r2SCAN predicts that C on O's site in α-quartz SiO2 (P3221) (charge +2) (remark: such values missed their lab check) has an O 1s initial-state CLS (binding-energy scale, perfect-crystal reference) of one atom at a distance of 1.6 Å from the defect centre of 4.79 eV, an O 1s initial-state CLS (binding-energy scale, perfect-crystal reference) of one atom at a distance of 1.8 Å from the defect centre of 2.32 eV, an O 1s initial-state CLS (binding-energy scale, perfect-crystal reference) of one atom at a distance of 2.0 Å from the defect centre of 2.26 eV, an O 1s initial-state CLS (binding-energy scale, perfect-crystal reference) of one atom at a distance of 2.7 Å from the defect centre of 4.35 eV, an O 1s initial-state CLS (binding-energy scale, perfect-crystal reference) of one atom at a distance of 3.2 Å from the defect centre of 1.96 eV and an O 1s initial-state CLS (binding-energy scale, perfect-crystal reference) of one atom at a distance of 3.4 Å from the defect centre of 1.82 eV.
r2SCAN gives interstitial B in monoclinic HfO2 (P21/c) (charge +1) (remark: such values missed their lab check) an initial-state O 1s BE shift vs. the perfect crystal (avg. of 2 atoms, 1.4 Å from defect center) of 1.70 eV, an O 1s initial-state CLS (binding-energy scale, perfect-crystal reference) of one atom at a distance of 2.5 Å from the defect centre of 0.05 eV, an initial-state O 1s core-level binding-energy shift relative to the perfect crystal (single atom 2.6 Å from the defect center, lower value of the 2 inequivalent sites at that distance) of 0.10 eV, an initial-state chemical shift of the oxygen 1s binding energy, referenced to the perfect lattice, for the atom with the higher value of 2 distinct kinds lying 2.6 Å from the centre of the defect of 0.35 eV, an O 1s initial-state CLS (binding-energy scale, perfect-crystal reference) of one atom at a distance of 2.7 Å from the defect centre of 0.19 eV and an O 1s initial-state CLS (binding-energy scale, perfect-crystal reference) of one atom at a distance of 2.9 Å from the defect centre of 0.05 eV.
r2SCAN predicts that a P-on-O substitution in sapphire (Al2O3) (q = +1) (remark: such values missed their lab check) has an O 1s initial-state CLS (binding-energy scale, perfect-crystal reference) of one atom at a distance of 1.8 Å from the defect centre of 2.11 eV, an O 1s initial-state CLS (binding-energy scale, perfect-crystal reference) of one atom at a distance of 2.6 Å from the defect centre of 0.22 eV, an initial-state chemical shift of the oxygen 1s binding energy, referenced to the perfect host, for the atom with the 3rd highest value among 3 distinct kinds located 2.7 Å from the centre of the defect of -0.03 eV, an oxygen 1s initial-state chemical shift in binding energy, referenced to the perfect lattice, for the atom with the 2nd highest value among 3 distinct kinds lying 2.7 Å from the centre of the defect of 0.23 eV, an initial-state O 1s BE shift vs. pristine bulk (one atom at 2.7 Å from the defect center, highest-valued of 3 distinct environments there) of 0.33 eV and an O 1s initial-state CLS (binding-energy scale, perfect-crystal reference) of one atom at a distance of 2.8 Å from the defect centre of 0.18 eV.
r2SCAN predicts that the complex formed by a F-on-O substitution and an Al-on-Ga substitution in beta-Ga2O3 (charge state +1, Ga site with 6 O neighbours at 1.94–2.07 Å and O site with 3 Ga neighbours at 1.84–1.94 Å) (remark: such values missed their lab check) has an initial-state ΔEB(O 1s) w.r.t. perfect crystal (avg. of 2 atoms at r = 2.1 Å from defect center, lower-valued of 2 site types at this r) of 0.28 eV, an initial-state chemical shift of the oxygen 1s binding energy, referenced to the perfect lattice, for the atom with the higher value of 2 distinct kinds lying 2.1 Å from the centre of the defect of 0.54 eV, an O 1s initial-state CLS (binding-energy scale, perfect-crystal reference) of one atom at a distance of 2.2 Å from the defect centre of 0.19 eV, an O 1s initial-state CLS (binding-energy scale, perfect-crystal reference) of one atom at a distance of 2.9 Å from the defect centre of 0.29 eV, an O 1s initial-state CLS (binding-energy scale, perfect-crystal reference) of one atom at a distance of 3.0 Å from the defect centre of 0.48 eV and an O 1s initial-state CLS (binding-energy scale, perfect-crystal reference) of one atom at a distance of 3.1 Å from the defect centre of 0.50 eV.
r2SCAN predicts that a Sn-on-In substitution in InGaZnO4 (P2/m, monoclinic) (ordered Ga/Zn rows, defect charge +1, site: In, nearest neighbors: 6 × O at 2.17–2.23 Å) (remark: such values missed their lab check) has an initial-state ΔEB(O 1s) w.r.t. perfect crystal (avg. of 2 atoms at r = 2.1 Å from defect center, lower-valued of 2 site types at this r) of 0.64 eV, an initial-state O 1s core-level binding energy shift relative to the pristine crystal, averaged over 4 atoms at 2.1 Å from the defect center (higher value of 2 inequivalent site types at that distance) of 0.69 eV and an initial-state O 1s BE shift vs. the perfect crystal (avg. of 2 atoms, 3.4 Å from defect center) of 0.28 eV.
r2SCAN gives the complex formed by an O-site vacancy and a F-on-O substitution in monoclinic ZrO2 (P21/c, monoclinic) (defect charge -1, O sites with CN = 4 (host O–Zr 2.15–2.27 Å) and CN = 3 (host O–Zr 2.05–2.16 Å)) (remark: such values missed their lab check) an O 1s initial-state CLS (binding-energy scale, perfect-crystal reference) of one atom at a distance of 2.0 Å from the defect centre of -0.01 eV, an O 1s initial-state CLS (binding-energy scale, perfect-crystal reference) of one atom at a distance of 2.1 Å from the defect centre of -0.09 eV, an O 1s initial-state CLS (binding-energy scale, perfect-crystal reference) of one atom at a distance of 2.9 Å from the defect centre of -0.12 eV, an O 1s initial-state CLS (binding-energy scale, perfect-crystal reference) of one atom at a distance of 3.0 Å from the defect centre of -0.31 eV, an O 1s initial-state CLS (binding-energy scale, perfect-crystal reference) of one atom at a distance of 3.2 Å from the defect centre of -0.14 eV and an O 1s initial-state CLS (binding-energy scale, perfect-crystal reference) of one atom at a distance of 3.3 Å from the defect centre of -0.03 eV.
r2SCAN predicts that the complex formed by an O-site vacancy and a Ga-on-Hf substitution in ordered Hf0.5Zr0.5O2 (Pc, monoclinic) (polar orthorhombic polymorph, (001) planes occupied alternately by hafnium and zirconium, defect of net charge +1 at the oxygen position 2.04 to 2.14 Å from 2 Hf and 2.17 Å from 1 Zr) (remark: such values missed their lab check) has an O 1s initial-state CLS (binding-energy scale, perfect-crystal reference) of one atom at a distance of 1.7 Å from the defect centre of 0.42 eV, an O 1s initial-state CLS (binding-energy scale, perfect-crystal reference) of one atom at a distance of 1.9 Å from the defect centre of 0.36 eV, an O 1s initial-state CLS (binding-energy scale, perfect-crystal reference) of one atom at a distance of 2.0 Å from the defect centre of 0.25 eV, an O 1s initial-state CLS (binding-energy scale, perfect-crystal reference) of one atom at a distance of 2.6 Å from the defect centre of -0.23 eV, an initial-state O 1s core-level binding-energy shift relative to the perfect crystal (single atom 3.0 Å from the defect center, lower value of the 2 inequivalent sites at that distance) of 0.16 eV and an initial-state chemical shift of the oxygen 1s binding energy, referenced to the perfect lattice, for the atom with the higher value of 2 distinct kinds lying 3.0 Å from the centre of the defect of 0.24 eV.
r2SCAN predicts that the complex formed by H at an interstitial site and an O-site vacancy in C-type Y2O3 (q = -1) (remark: such values missed their lab check) has an initial-state O 1s BE shift vs. the perfect crystal (avg. of 2 atoms, 1.8 Å from defect center) of -0.26 eV, an initial-state O 1s core-level binding-energy shift relative to the perfect crystal (single atom 3.2 Å from the defect center, lower value of the 2 inequivalent sites at that distance) of -0.39 eV, an initial-state chemical shift of the oxygen 1s binding energy, referenced to the perfect lattice, for the atom with the higher value of 2 distinct kinds lying 3.2 Å from the centre of the defect of -0.25 eV, an O 1s initial-state CLS (binding-energy scale, perfect-crystal reference) of one atom at a distance of 3.3 Å from the defect centre of -0.20 eV, an O 1s initial-state CLS (binding-energy scale, perfect-crystal reference) of one atom at a distance of 4.0 Å from the defect centre of -0.38 eV and an O 1s initial-state CLS (binding-energy scale, perfect-crystal reference) of one atom at a distance of 4.2 Å from the defect centre of -0.38 eV.
r2SCAN gives the complex formed by a Si-on-In substitution and an Al-on-In substitution in cubic In2O3 (Q = +1 e, one In site with CN = 6, d(In–O) = 2.18 Å, the other with CN = 6, d(In–O) = 2.13–2.23 Å) (remark: such values missed their lab check) an O 1s initial-state CLS (binding-energy scale, perfect-crystal reference) of one atom at a distance of 3.2 Å from the defect centre of -0.36 eV, an O 1s initial-state CLS (binding-energy scale, perfect-crystal reference) of one atom at a distance of 3.4 Å from the defect centre of 0.10 eV, an O 1s initial-state CLS (binding-energy scale, perfect-crystal reference) of one atom at a distance of 3.5 Å from the defect centre of 0.67 eV, an initial-state O 1s core-level binding-energy shift relative to the perfect crystal (single atom 3.6 Å from the defect center, lower value of the 2 inequivalent sites at that distance) of 0.13 eV, an initial-state chemical shift of the oxygen 1s binding energy, referenced to the perfect lattice, for the atom with the higher value of 2 distinct kinds lying 3.6 Å from the centre of the defect of 0.47 eV and an O 1s initial-state CLS (binding-energy scale, perfect-crystal reference) of one atom at a distance of 4.5 Å from the defect centre of 0.51 eV.
r2SCAN predicts that an Al-on-Si substitution in Si2N2O (Cmc21, orthorhombic) (q = -1) (remark: such values missed their lab check) has an O 1s initial-state CLS (binding-energy scale, perfect-crystal reference) of one atom at a distance of 1.7 Å from the defect centre of -1.75 eV, an initial-state N 1s BE shift vs. the perfect crystal (avg. of 3 atoms, 1.8 Å from defect center) of -1.57 eV, an initial-state N 1s BE shift vs. the perfect crystal (avg. of 2 atoms, 3.2 Å from defect center) of -0.69 eV, an O 1s initial-state CLS (binding-energy scale, perfect-crystal reference) of one atom at a distance of 3.4 Å from the defect centre of -0.67 eV and a N 1s initial-state CLS (binding-energy scale, perfect-crystal reference) of one atom at a distance of 3.5 Å from the defect centre of -0.67 eV.
r2SCAN gives the complex formed by the Zn self-interstitial and a S-on-O substitution in wurtzite ZnO (q = +2) (remark: such values missed their lab check) an initial-state O 1s BE shift vs. the perfect crystal (avg. of 2 atoms, 2.4 Å from defect center) of 1.35 eV, an initial-state O 1s BE shift vs. the perfect crystal (avg. of 2 atoms, 2.6 Å from defect center) of 1.17 eV, an O 1s initial-state CLS (binding-energy scale, perfect-crystal reference) of one atom at a distance of 3.2 Å from the defect centre of 1.40 eV and an O 1s initial-state CLS (binding-energy scale, perfect-crystal reference) of one atom at a distance of 3.9 Å from the defect centre of 0.70 eV.